Calculated properties

Task: estimate the r²SCAN+U result for the gadolinium titanium oxide GdTiO3 [Pnma].
Answer: shear modulus 76 GPa and Young's modulus 200 GPa

Task: estimate the r²SCAN+U+rVV10 result for Li2SnV3O8 [Cc].
Answer: shear modulus 71 GPa and Young's modulus 184 GPa

Q: What does DFT-r2SCAN give for CaB2C4 [Amm2]?
A: The shear modulus is 88 GPa and the Young's modulus is 220 GPa.

Task: estimate the r²SCAN+rVV10 result for Cd3Ga2S6 [R3].
Answer: shear modulus 17 GPa and Young's modulus 46 GPa

Task: estimate the DFT-r2SCAN result for the zinc indium aluminum oxide ZnInAlO4 [Cmcm].
Answer: shear modulus 70 GPa and Young's modulus 185 GPa

Task: estimate the r²SCAN+U result for NiAsO3 [P2_1/c].
Answer: shear modulus 38 GPa and Young's modulus 101 GPa

Q: What does DFT-r2SCAN give for the hafnium vanadium germanide HfVGe [I4/mmm]?
A: The shear modulus is 88 GPa and the Young's modulus is 219 GPa.

Task: estimate the DFT-r2SCAN result for the yttrium zirconium oxide YZr4O9 [P1].
Answer: shear modulus 77 GPa and Young's modulus 204 GPa

Q: What does DFT-r2SCAN give for the rubidium barium iodide RbBaI3 [R-3]?
A: The shear modulus is 3 GPa and the Young's modulus is 7 GPa.

Task: estimate the DFT-r2SCAN result for BaCaSn intermetallic [Pnma].
Answer: shear modulus 20 GPa and Young's modulus 48 GPa

Task: estimate the r²SCAN+rVV10 result for Cs6InAs3 [P21/m].
Answer: shear modulus 10 GPa and Young's modulus 25 GPa

Task: estimate the DFT-r2SCAN result for HoMnSn2 intermetallic [Pbam].
Answer: shear modulus 41 GPa and Young's modulus 102 GPa